According to DFT-r2SCAN, HfTiAsP [P-3m1] has a states at Fermi level with spin-orbit coupling of 0.29 per eV per atom. According to DFT-r2SCAN, SrCu3Sb2 [C2/m] has a states at Fermi level with spin-orbit coupling of 0.24 per eV per atom.